DFT results

According to r2SCAN, Ag3ZrCl2F6 (space group C2/m) has a Zr–F nearest-neighbor distance of 2.02 Å, an Ag–F nearest-neighbor distance of 2.42 Å and an Ag–Cl nearest-neighbor distance of 2.47 Å.
According to r²SCAN+U+rVV10, MnCrBr6 (space group C2/m) has a (ρλ)_max (worst transport axis) of 86.1 ×10⁻¹⁶ Ω m² and a spin polarisation of the current of 100 %.